Computed values

[DFT (LDA)] MoSi2-type Hf2Cu (I4/mmm), neutral Cu vacancy, 27-atom cell, Cu-rich: defect formation energy = 1.22 eV
[DFT (LDA)] tetragonal PbWS4 (#88), (001) slab, 11.6-Å-thick slab: E_vac − E_CBM = 5.30 eV